Computed values

Calculations on a surface O atom (bonded to 4 Hf; 2.8 Å below the adsorbate-free surface's top heavy atom) beside reacted SiH(NMe2)3 (split into C4H13N2Si (on Hf and O) and C2H6N (on Hf)) on bare (001) surface of monoclinic HfO2 (adsorbate coverage of 0.95 per nm²) with r²SCAN on r²SCAN+rVV10 geometries (remark: the surface is metastable, as it has a lower form; other products may be lower) yield an atoms-in-molecules (AIM) charge on O in the ground state of -1.35 e and a net Bader charge of the core-ionized oxygen atom, core-hole charge included of -0.82 e.